Simulation summary

crystal, case, functional, remark, long-range migration barrier from the deepest site (charge +1) [eV]
"interstitial H in loosely packed, low-density amorphous InGaZnO4 (5.53 g/cm³)", "N = 168 atoms, sample 3", DD-PBE0, "a learned potential made the glass; the activation energy is too high, to judge by measurements; the highest saddle's energy is only estimated", 1.49